First-principles data

DFT (PBEsol) predicts that the (101) surface of Fe4CoSi in P4/mmm (10.6 Å film) has a work function Φ of 4.2 eV.